Computed values

Compound  Space group  System  Method  Remark  Result
aqueous cleavage of the Ge-N bond of Ge(OH)3-NHGeH3 (a cluster model of germanium oxynitride) by H3PO4  -  with 3 extra explicit water molecules and 1 M etchant, via an associative route  ωB97M-V/SMD//B3LYP-D4  this method missed its lab check; the change with temperature is unreliable  Gibbs energy barrier at 80 °C (largest rise from the reactants or any minimum reached first) 44.4 kJ/mol; log10 of the Eyring rate per bond in s⁻¹ (80 °C, 1 mol/L of etchant) 6.3; Gibbs energy barrier at 160 °C (largest rise from the reactants or any minimum reached first) 45.0 kJ/mol; log10 of the Eyring rate per bond in s⁻¹ (160 °C, 1 mol/L of etchant) 7.5
an adlayer of CHC on Al/Sc-terminated Al3Sc(111)  -  1.16 nm² cell  rev-vdW-DF2  the surface itself rearranges; may be far too high, as forms that rebuild the surface were set aside  work function (10.3 per nm²) 3.58 eV
amorphous InGaZnO4  -  Ga atom (bonded to 5 O; 3.45 Å from the defect) at an O vacancy holding one H (charge -1; as H on metal; the missing O was bonded to 1 In, 2 Ga and 1 Zn; nearest metals Zn at 1.8 Å, Ga at 2.2 Å, Ga at 2.4 Å, In at 2.5 Å and Ga at 2.9 Å)  r²SCAN  such values missed their lab check; a learned potential made the glass; it may ionize in a larger cell; metals trap two of the electrons, and in HSE06 such forms are almost never as stable as charge +1; includes a lasting rearrangement of the glass  quadrupole coupling C_Q of ⁷¹Ga -20.8 MHz; field-gradient asymmetry η 0.42
3L MoS₂ (AbA CaC AbA)  -  site letters run upward through the stack, cations lowercase and anions uppercase  rev-vdW-DF2  not checked against measurements  mean electrostatic potential at layer 2's atoms minus layer 1's (from the bottom) 70.1 mV; mean electrostatic potential at layer 3's atoms minus layer 2's (from the bottom) -70.1 mV
(101) surface of α-cristobalite SiO₂ with 4.9 fluorine atoms per square nanometer  -  etch step (*O)3SiF + HF(g) + H2O(g) → (*O)2SiF2 + *OH + H2O(g) (HF breaking the Si-O back bond, with H2O as the proton's relay), A_cell = 1.63 nm²  HSE06-D3(BJ)//r²SCAN+rVV10 with a ωB97M-V cluster correction  not checked against measurements; a better way to the gas may need less  desorption energy of the gaseous product 0.57 eV
F on O's site in amorphous In-Ga-Zn oxide (In:Ga:Zn = 2:1:3)  -  at an O site originally bonded to In at 2.10 Å, In at 2.10 Å, Zn at 2.17 Å, In at 2.26 Å  r²SCAN  a learned potential made the glass; not checked against measurements; one site in one model; in a larger cell the conduction band may take its electrons  transition level below conduction band (+1/-1) -1.44 eV
β-silicon nitride  -  P_Si–P_Si pair, charge +1, spin 1/2, about C1 symmetry, nucleus: N with 2 P at 1.58 to 2.08 Å and 1 Si at 1.73 Å, 2.08 Å from the atom with the most spin  r²SCAN on HSE06 geometries  this charge is never the stable one; in a test radical the isotropic part was over 25% off the all-electron value  isotropic ¹⁴N hyperfine coupling a 133 MHz; axial ¹⁴N hyperfine coupling b (A∥ = a + 2b) 8.33 MHz
Mo2N  I41/amd  Mn on N's site  PBEsol on r²SCAN geometries  not checked against measurements; the host's order may not be its lowest; the perfect host can distort, which makes this less sure  solution energy (against bulk Mn and N2) 4.70 eV
MoSi2  I4/mmm  Ge migration by the vacancy mechanism, on Si's site, paired with a vacancy of Si  optB86b-vdW on r²SCAN geometries  the same calculation in r2SCAN missed its lab check; may not be converged with the cell's size  activation energy of diffusion at a fixed vacancy concentration 0.46 eV
two H trapped at one O vacancy in amorphous In–Ga–O with an In:Ga cation ratio of 1:5  -  averaged over sites  DD-PBE0 + transition-state theory with r²SCAN prefactors  a learned potential made the glass; not checked against measurements  log10 of the lowest-barrier hop's rate per second (charge 0, from two H on metals to H2, at 100 °C) -7.0; log10 of the lowest-barrier hop's rate per second (charge 0, from two H on metals to H2, at 250 °C) -1.2; log10 of the lowest-barrier hop's rate per second (charge 0, from two H on metals to H2, at 400 °C) 2.1
bare TiN(100) slab  -  bis(ethylbenzene)molybdenum adsorbed on a full inhibitor layer of pyridine (bound by pyridine → C5H4N* + ½ H2; 4.5 per nm²), in-plane cell area 1.78 nm²  transition-state theory on optB88-vdW//r²SCAN+rVV10  not checked against measurements; a structure isn't fully relaxed; its electronic state is in doubt; with estimated vibrations  Arrhenius activation energy of molecular desorption (250 °C) 0.76 eV; log10 of the rate constant of molecular desorption in s⁻¹ (150 °C) 9.3; log10 of the rate constant of molecular desorption in s⁻¹ (250 °C) 11.1; log10 of the rate constant of molecular desorption in s⁻¹ (350 °C) 12.3
gas-phase reaction As(NMe2)2 → As(NMe2) + NMe2  -  -  r²SCAN-D4//PBE0-D3(BJ)  not checked against measurements; a ground state's spin is unsure  bond dissociation enthalpy at 298 K 218.6 kJ/mol